Computed values

compound & system & theory & d$_{TS}$(C-H), breaking bond [angstrom] & abs(ν$_{imag}$) at the TS, rigid slab [cm^-1] & net QTAIM charge on the adsorbate in the transition state [e] & ZPE correction to E$_{a}$,fwd [eV] \\
\hline
the reaction CCCH2CHC(O)O* → CCCH2CC(O)O* + H* on Ir(100) & - & rev-vdW-DF2 & 1.48 & 752 & -1.05 & -0.17 \\
decomposition of surface-bound CHCHCCH(O)CH$_{2}$CH$_{2}$CC to surface-bound CHCHCCH(O)CH$_{2}$CHCC and hydrogen adatom on Rh(100) & - & rev-vdW-DF2 & 1.73 & 832 & -1.24 & -0.23 \\
reaction Ni(CH2CHCH2)(Cp)* → Ni(cyclo[CCHCHCHCH])(CH2CHCH2)* + H* on Al/Ni-terminated NiAl(110) precovered with 3.0 (Cp) per nm² & lateral cell area: 1.64 nm² & rev-vdW-DF2 & 1.58 & 1007 & -0.36 & -0.17 \\